Nb3Ra2KO10 in No. 6 by HSE -> E_form -2.79 eV per atom
BaI8 in No. 12 by GGA-PBE -> E_form -0.59 eV per atom
NbCuK2Se4 in No. 70 by GGA-PBE -> E_form -0.95 eV per atom
K3Pd4F13 in I4/mmm by r²SCAN -> E_form -1.93 eV per atom
AuLuO2 in No. 166 by r²SCAN -> E_form -2.42 eV per atom
Hf5OsSb2 in I4/mcm by GGA-PBE -> E_form -0.48 eV per atom
VAlO4 in No. 216 by GGA-PBEsol -> E_form -2.64 eV per atom
Mn3Li4GeP2 in No. 99 by r²SCAN -> E_form -0.60 eV per atom